First-principles data

DFT (r2SCAN) gives LaAc2GaN3 in P21 a volumetric mass density of 8.35 g/cm^3, an E_compound − E_competing phases of 17 meV/atom, an atomization energy per atom of 5.27 eV per atom and an electronic density of states at the Fermi level N(EF) of 0.06 per eV per atom.
evGW0 from r2SCAN gives Be₂GeCN₄ in I-4 a lowest direct quasiparticle bandgap at the evGW₀ level of 5.42 eV.
DFT (r2SCAN) gives SrNb₂O₄ in Pbcm a formation energy from the elements of -2.89 eV per atom.
r2SCAN+rVV10 predicts that SrCa₂F₆ in P-3m1 has a total magnetic moment per atom of 0.00 μB per atom.
Experiment gives SrO (Fm-3m) a formation enthalpy of -592 kJ/mol (298 K). DFT (r2SCAN) predicts that SrO in P6₃/mmc has a formation energy from the elements of -2.88 eV per atom.
hybrid DFT (HSE06) predicts that Sr₃TeO₆ in P-1 has a total magnetic moment per atom of 0.00 μB per atom.
hybrid DFT (HSE06) gives LiCa₃GdPd₁₁O₁₆ in Cm a calculated band gap of 0.74 eV.
DFT (r2SCAN) predicts that Na₃LiSn₂O₆ in C2/m has a formation energy from the elements of -1.97 eV per atom.
DFT (r2SCAN) gives the (11-20) surface of Ga2AlP3 in P3m1 an E_surf of 0.95 J/m².
DFT (r2SCAN) gives Ni4C in Pmma (remark: the magnetic order is undecided) a total magnetic moment per atom of 0.20 μB per atom.
DFT-PBEsol predicts that TaPd₃Te in Amm2 has a volumetric mass density of 11.30 g/cm^3, an E_compound − E_competing phases of 56 meV/atom and an electronic density of states at the Fermi level N(EF) of 0.51 per eV per atom.
r2SCAN+rVV10 predicts that Mg(BF4)F in C2/c has a formation energy from the elements of -3.42 eV per atom.